non-crystalline InGaZnO4, Ga atom (neighbours O at 1.83, 1.85 and 1.90 Å; H at 1.58 Å; nearest metal Ga at 3.09 Å; 1.58 Å from the defect) at an O vacancy holding one H (charge +1; as H on metal; the missing O was bonded to 1 In and 3 Ga; nearest metals Ga at 2.0 Å, Ga at 2.3 Å, Ga at 2.4 Å, In at 2.5 Å and Ga at 3.7 Å) / r2SCAN meta-GGA (remark: such values missed their lab check; a learned potential made the glass; the sign means little, as η is near 1) / quadrupole coupling C_Q of ⁷¹Ga: -14.7 MHz / field-gradient asymmetry η: 0.95